Q: What does HSE06, on the structure from r2SCAN+U give for sodium vanadium oxide (NaV₂O₄) in C2/c, monoclinic?
A: The high-frequency dielectric constant is 10.04.

Task: estimate the r2SCANh result for calcium ferrite-type SrIn₂O₄.
Answer: high-frequency dielectric constant 3.98, lowest Γ-point optical vibrational wavenumber 72 cm⁻¹ and frequency of the highest optical mode at the Γ point (LO–TO splitting included) 621 cm⁻¹

Task: estimate the HSEsol result for Cd4TeS3 in Pmn21.
Answer: high-frequency dielectric constant 5.75, lowest Γ-point optical vibrational wavenumber 37 cm⁻¹ and frequency of the highest optical mode at the Γ point (LO–TO splitting included) 300 cm⁻¹

Task: estimate the HSEsol result for cesium erbium sulfide (CsErS₂) in R3̄m, rhombohedral.
Answer: high-frequency dielectric constant 4.65, lowest Γ-point optical vibrational wavenumber 58 cm⁻¹ and frequency of the highest optical mode at the Γ point (LO–TO splitting included) 297 cm⁻¹

Task: estimate the HSE06 result for Al₂Te₄O₁₁ in Pc, monoclinic.
Answer: high-frequency dielectric constant 3.63, lowest Γ-point optical vibrational wavenumber 38 cm⁻¹ and frequency of the highest optical mode at the Γ point (LO–TO splitting included) 876 cm⁻¹

Q: What does HSE06, on the structure from r2SCAN+U give for Cs₂Fe₂ZrMo₆O₂₄ in P1̄, triclinic?
A: The high-frequency dielectric constant is 3.35.

Q: What does HSE06 give for Na2LiInP2 in Ibam?
A: The high-frequency dielectric constant is 6.89, the lowest Γ-point optical vibrational wavenumber is 59 cm⁻¹ and the frequency of the highest optical mode at the Γ point (LO–TO splitting included) is 415 cm⁻¹.

Task: estimate the r2SCAN result for cubic LaAlO3 in Pm-3m.
Answer: high-frequency dielectric constant 4.45, lowest Γ-point optical vibrational wavenumber 156 cm⁻¹ and frequency of the highest optical mode at the Γ point (LO–TO splitting included) 741 cm⁻¹
As measured, LaAlO3 (phase not stated) has an electronic permittivity of 4.